r2SCAN+rVV10 predicts that rhombohedral EuSn2P2 [#166] has a field gradient Vzz (Eu) of 2.70 ×10²¹ V/m², a field gradient's asymmetry (Eu) of 0.00, a quadrupole coupling size (Eu) of 58.9 MHz, a highest NQR line (Eu) of 17.7 MHz, a field gradient Vzz (Sn) of -7.09 ×10²¹ V/m² and a field gradient's asymmetry (Sn) of 0.00.
r2SCAN+U gives Ca2Mo3O8 [P-1] a Curie temperature of 35 K, a mean field temperature of 247 K, a Curie Weiss temperature of -111 K and a magnon bandwidth of 93 meV.
r²SCAN gives tetragonal Nb3W4Cr [#123] an absorption of a small sphere in water (400 to 700 nm) of 11 μm²/μm³ and an absorption of a small sphere in water (700 to 1350 nm) of 3.9 μm²/μm³.
r²SCAN gives orthorhombic ScMgZn2 [#63] a field gradient Vzz (Sc) of -1.77 ×10²¹ V/m², a field gradient's asymmetry (Sc) of 0.55, a quadrupole coupling size (Sc) of 9.43 MHz, a highest NQR line (Sc) of 1.96 MHz, a field gradient Vzz (Mg) of 1.07 ×10²¹ V/m² and a field gradient's asymmetry (Mg) of 0.28.
r²SCAN predicts that tetragonal Y2PdGa2 [#127] has a volume of 21.0 Å³ per atom.
r²SCAN gives monoclinic Rb2Ca2NpO6 [#12] a volume of 18.2 Å³ per atom.
r²SCAN predicts that monoclinic Hf2NiGeSi [#12] has an elastic constant (C46) of 8.9 GPa.
r²SCAN gives rhombohedral Li2HgZnF6 [#146] a mean Bader basin volume (Li) of 2.9 Å³, a mean Bader basin volume (Hg) of 17.4 Å³, a mean Bader basin volume (Zn) of 9.0 Å³ and a mean Bader basin volume (F) of 13.1 Å³.
r²SCAN gives La8Ga2Ge [C2/m] a unscreened plasma energy of free electrons of 2.15 eV, a least unscreened plasma energy over polarisations of 2.02 eV, a lowest plasmon of 11.77 eV, a plasmonic quality −ε1/ε2 at 633 nm of 0.26, a sunlight absorbed by an opaque piece of 36 % and a daylight through a 10 nm film of 19 %.
r²SCAN predicts that 193Ir Mössbauer spectroscopy of hexagonal K3CaIr2O9 [#194] has an isomer shift against Ir metal (Ir) of 1.31 mm/s.
r²SCAN gives orthorhombic Na2BaOsO5 [#71] a volume of 13.8 Å³ per atom.
r²SCAN predicts that hexagonal Ti2BiN [#194] has a states at the Fermi level per eV per atom of its element (Ti 3d) of 0.65, a states at the Fermi level per eV per atom of its element (Bi 6s) of 0.015, a states at the Fermi level per eV per atom of its element (Bi 6p) of 0.34 and a states at the Fermi level per eV per atom of its element (N 2p) of 0.057.
r²SCAN predicts that orthorhombic Sc11Mg9Pt4 [#65] has a magnetisation of 0.027 T and a spin polarisation at Fermi level of -2 %.
r²SCAN gives rhombohedral Fe3Co4 [#166] a net magnetic moment of 2.28 μB per atom.
r²SCAN gives orthorhombic Ba3Ga3Si [#44] a states at the Fermi level per eV per atom of its element (Ba 5d) of 0.49, a states at the Fermi level per eV per atom of its element (Ga 4s) of 0.014, a states at the Fermi level per eV per atom of its element (Ga 4p) of 0.46 and a states at the Fermi level per eV per atom of its element (Si 3p) of 0.22.
r2SCAN with spin–orbit coupling gives orthorhombic RbLuZnTe2S [#63] a r2SCAN gap with the coupling of 1.44 eV.
r²SCAN predicts that ScCoSb [P-62m] has an electrons per atom (filled shells, Sb 5p) of 3.9 and a band centre from the Fermi level (filled shells, Sb 5p) of -3.94 eV.
r²SCAN gives tetragonal MgTi2Ta [#123] a computed band gap with spin-orbit coupling of 0.00 eV.
r²SCAN gives monoclinic Mg4Ir2B3 [#12] a computed band gap of 0.00 eV.
r²SCAN predicts that Zr4C3N [R-3m] has a reflectance (450 nm) of 38 %, a reflectance (550 nm) of 38 %, a reflectance (633 nm) of 31 % and a reflectance (650 nm) of 29 %.
r²SCAN gives rhombohedral Zr2BS [#166] (remark: metallic, and in good metals electrons carry most of the heat) a bulk over shear modulus of 1.41, a longitudinal sound speed of 7.03 km/s, a transverse sound speed of 4.25 km/s, a mean sound speed of 4.70 km/s, a Debye temperature of 549 K and a minimum lattice thermal conductivity of 1.3 W/(m K).
r²SCAN predicts that hexagonal Hf3CoIrCuAl3 [#174] has a plasma frequency of 2.91 eV, a rms Fermi velocity of 5.22 ×10⁵ m/s, a resistivity times mean free path of 32.4 ×10⁻¹⁶ Ω m², a lowest plasma frequency of 0.75 eV, a highest plasma frequency of 4.93 eV and a resistivity times mean free path along best axis of 11.6 ×10⁻¹⁶ Ω m².
r²SCAN gives tetragonal CaPdPtGa2 [#129] an absorption of a small sphere in water (400 to 700 nm) of 28 μm²/μm³ and an absorption of a small sphere in water (700 to 1350 nm) of 4.3 μm²/μm³.
r2SCAN+rVV10 gives monoclinic KNbCl6 (potassium hexachloroniobate(V)) [#15] an electron mass (along b) of 2.9 m_e, an electron mass (at 2° from c) of 3.0 m_e and an electron mass (at 2° from the normal to the bc plane) of 4.0 m_e.